Simulation summary

Crystal & Symmetry & System & Theory & Remark & Result \\
\hline
rhombohedral ordered Rb$_{0.5}$K$_{0.5}$H & No. 166 & neutral K on the Rb site, 28-atom cell, chemical potentials of the pure elements & DFT (LDA) & doubtful: it includes the strain energy of another functional's geometry & ΔE$_{f}$ 0.01 eV \\
Mo4SSeTe6 & Pm & sheet, 1 layer & PBE+D3(BJ) & - & energy of cleavage 0.57 J/m^2 \\